Task: estimate the r2SCAN+U result for RbTl2PuCl6 in P21/c, No. 14.
Answer: EFG tensor eigenvalue V_zz for Rb -2.62 ×10²¹ V/m², asymmetry parameter η of the Rb EFG tensor 0.77, Rb NQCC (absolute value) 8.45 MHz, highest NQR transition frequency for Rb 4.62 MHz, EFG tensor eigenvalue V_zz for Tl 4.38 ×10²¹ V/m² and asymmetry parameter η of the Tl EFG tensor 0.13

Task: estimate the r2SCAN+rVV10 result for In2PoSe2 in I41md, No. 109.
Answer: EFG tensor eigenvalue V_zz for Se -6.51 ×10²¹ V/m² and asymmetry parameter η of the Se EFG tensor 0.35